Crystal; Space group; experiment; Theory; Remark; Result
Na₂MnSn; P6/mmm; -; r2SCAN meta-GGA; -; "largest atomic magnetic moment 4.32 Bohr magnetons; magnetization 0.00 T; energetic preference for ferromagnetism over the lowest-lying alternative ordering -89 meV per magnetic atom"
NaTcF₆; R-3; -; r2SCAN meta-GGA; -; "largest atomic magnetic moment 1.10 Bohr magnetons; magnetization 0.20 T; energetic preference for ferromagnetism over the lowest-lying alternative ordering 1 meV per magnetic atom"
LiCr₂O₄; Fd-3m; -; r2SCAN meta-GGA; -; "largest atomic magnetic moment 2.13 Bohr magnetons; magnetization 0.85 T; Fermi-level spin polarization magnitude 100 %"
orthorhombic FeV₂O₄; -; FeV2O4 (spinel, Fd-3m): saturation moment per atom 0.151 μB; PBE+U; -; "largest atomic magnetic moment 3.29 Bohr magnetons; magnetization 0.00 T; energetic preference for ferromagnetism over the lowest-lying alternative ordering -38 meV per magnetic atom"
CsFeTiO4; Pmma; -; r2SCAN meta-GGA; -; "largest atomic magnetic moment 3.52 Bohr magnetons; magnetization 0.00 T; energetic preference for ferromagnetism over the lowest-lying alternative ordering -322.1 meV per magnetic atom"
Sr₂Sc₆O₃; I4/mmm; -; r2SCAN meta-GGA; -; "largest atomic magnetic moment 0.60 Bohr magnetons; magnetization 0.00 T; Fermi-level spin polarization magnitude 0.0 %; energetic preference for ferromagnetism over the lowest-lying alternative ordering -35 meV per magnetic atom"
Fe3BO6; Pnma; -; r2SCAN+U; -; "largest atomic magnetic moment 3.89 Bohr magnetons; magnetization 0.00 T; energetic preference for ferromagnetism over the lowest-lying alternative ordering -199 meV per magnetic atom"
ordered Rb₀.₅Na₀.₅FeO₂; I-4; -; r2SCAN meta-GGA; -; "largest atomic magnetic moment 3.51 Bohr magnetons; magnetization 0.00 T; energetic preference for ferromagnetism over the lowest-lying alternative ordering -420 meV per magnetic atom"
LiFeF₄; Pbcn; -; HSE06 hybrid DFT; -; "largest atomic magnetic moment 4.06 Bohr magnetons; magnetization 0.00 T; energetic preference for ferromagnetism over the lowest-lying alternative ordering -47 meV per magnetic atom"
CuNi₂TeO₆; P1; -; r2SCAN meta-GGA; the magnetic order is undecided; "largest atomic magnetic moment 1.63 Bohr magnetons; magnetization 0.00 T"
CrSnOsO₆; P4₂nm; -; r2SCAN meta-GGA; -; "largest atomic magnetic moment 2.31 Bohr magnetons; magnetization 0.00 T; energetic preference for ferromagnetism over the lowest-lying alternative ordering -51 meV per magnetic atom"
NaCoAsO4; R-3; -; r2SCAN meta-GGA; -; "largest atomic magnetic moment 2.57 Bohr magnetons; magnetization 0.37 T; energetic preference for ferromagnetism over the lowest-lying alternative ordering 20 meV per magnetic atom"
FeAlO2(OH)2; Fdd2; -; r2SCAN+rVV10; -; "largest atomic magnetic moment 3.80 Bohr magnetons; magnetization 0.00 T; energetic preference for ferromagnetism over the lowest-lying alternative ordering -203 meV per magnetic atom"
Mn₃N₄; Fd-3m; -; r2SCAN meta-GGA; -; "largest atomic magnetic moment 2.83 Bohr magnetons; magnetization 1.53 T; Fermi-level spin polarization magnitude 99 %; energetic preference for ferromagnetism over the lowest-lying alternative ordering 17.2 meV per magnetic atom"
NaCo₂S₂; I4/mmm; -; r2SCAN meta-GGA; -; "largest atomic magnetic moment 2.18 Bohr magnetons; magnetization 0.00 T; Fermi-level spin polarization magnitude 0.0 %; energetic preference for ferromagnetism over the lowest-lying alternative ordering -6 meV per magnetic atom"
LiScCl₃; C2/c; -; r2SCAN meta-GGA; -; "largest atomic magnetic moment 0.59 Bohr magnetons; magnetization 0.00 T; energetic preference for ferromagnetism over the lowest-lying alternative ordering -4.2 meV per magnetic atom"